| crystal | system | method | remark | result |
|---|---|---|---|---|
| H in an interstitial position in amorphous In-Ga-Sn-Zn oxide (In:Ga:Sn:Zn = 2:1:1:2) | average over sites | HSE06 (relaxed in HSE06) + transition-state theory with r²SCAN prefactors | a learned potential made the glass; not checked against measurements | base-10 logarithm of the transition-state-theory rate (per second) of the lowest-barrier proton migration step to another O, q = +1, 100 °C 4.2; base-10 logarithm of the transition-state-theory rate (per second) of the lowest-barrier proton migration step to another O, q = +1, 250 °C 6.7; base-10 logarithm of the transition-state-theory rate (per second) of the lowest-barrier proton migration step to another O, q = +1, 400 °C 8.2 |
| amorphous indium gallium zinc oxide (In:Ga:Zn = 1:2:1 in atomic ratio) with interstitial oxygen | average over sites | HSE06 + transition-state theory with r²SCAN prefactors | a learned potential made the glass; not checked against measurements; it may sooner change its charge at most sites; a lower hop is often missed | log₁₀ of the minimum-barrier O–O bond-hopping rate to another pair of O (per s), charge 0, at 100 °C -7.6; log₁₀ of the minimum-barrier O–O bond-hopping rate to another pair of O (per s), charge 0, at 250 °C -1.7; log₁₀ of the minimum-barrier O–O bond-hopping rate to another pair of O (per s), charge 0, at 400 °C 1.6 |
| oxygen vacancy in amorphous mixed In–W oxide, metal ratio In:W = 5:1 | average over sites | r²SCAN + transition-state theory | a learned potential made the glass; not checked against measurements | log10 vacancy hopping rate [s⁻¹], lowest-Ea jump, charge +2, 100 °C 4.3; log10 vacancy hopping rate [s⁻¹], lowest-Ea jump, charge +2, 250 °C 6.7; log10 vacancy hopping rate [s⁻¹], lowest-Ea jump, charge +2, 400 °C 8.0 |
| interstitial H in amorphous In-Si-O with an In/Si atomic ratio of 5/1 | average over sites | r²SCAN + transition-state theory | a learned potential made the glass; not checked against measurements; in r2SCAN it would probably ionise first at some sites | lg(k/s⁻¹) for the lowest-barrier H jump from metal to metal at 100 °C in charge state -1 2.5; lg(k/s⁻¹) for the lowest-barrier H jump from metal to metal at 250 °C in charge state -1 5.5; lg(k/s⁻¹) for the lowest-barrier H jump from metal to metal at 400 °C in charge state -1 7.1 |
| V_O in a-Ga-Sn-Zn-O (Ga:Sn:Zn = 1:2:4) | average over sites | DD-PBE0 + transition-state theory with r²SCAN prefactors | a learned potential made the glass; not checked against measurements; in r2SCAN it would probably ionise first at most sites; a larger cell would probably lower r2SCAN's barrier at most sites | log10 vacancy hopping rate [s⁻¹], lowest-Ea jump, charge 0, 100 °C -6.6; log10 vacancy hopping rate [s⁻¹], lowest-Ea jump, charge 0, 250 °C -0.7; log10 vacancy hopping rate [s⁻¹], lowest-Ea jump, charge 0, 400 °C 2.6 |
| substitutional fluorine impurity (F_O) in amorphous In-Ga-Zn-O of composition In:Ga:Zn = 1:1:2 | average over sites | HSE06 + transition-state theory with r²SCAN prefactors | a learned potential made the glass; not checked against measurements; a lower hop is often missed; one hop doesn't show how mobile it is | lg of the lowest-barrier F migration-hop rate in s⁻¹, charge +1, at 100 °C -9.0; lg of the lowest-barrier F migration-hop rate in s⁻¹, charge +1, at 250 °C -2.6; lg of the lowest-barrier F migration-hop rate in s⁻¹, charge +1, at 400 °C 0.9 |
| an O vacancy holding one H in amorphous In-Ga-Mg oxide (In:Ga:Mg = 1:1:1) | mean over sites | HSE06 (relaxed in HSE06) + transition-state theory with r²SCAN prefactors | a learned potential made the glass; not checked against measurements | log10 rate constant (s⁻¹) at 100 °C for transfer of H from metal to oxygen forming OH, lowest-barrier path, charge state +1 -0.6; log10 rate constant (s⁻¹) at 250 °C for transfer of H from metal to oxygen forming OH, lowest-barrier path, charge state +1 3.3; log10 rate constant (s⁻¹) at 400 °C for transfer of H from metal to oxygen forming OH, lowest-barrier path, charge state +1 5.6 |
| interstitial F in a-InGaZnO₄ at a reduced density of 5.24 g/cm³ | average over sites | HSE06 (relaxed in HSE06) + transition-state theory with r²SCAN prefactors | a learned potential made the glass; not checked against measurements; a lower hop is often missed; one hop doesn't show how mobile it is | lg of the lowest-barrier F migration-hop rate in s⁻¹, charge -1, at 100 °C 0.4; lg of the lowest-barrier F migration-hop rate in s⁻¹, charge -1, at 250 °C 3.9; lg of the lowest-barrier F migration-hop rate in s⁻¹, charge -1, at 400 °C 5.8 |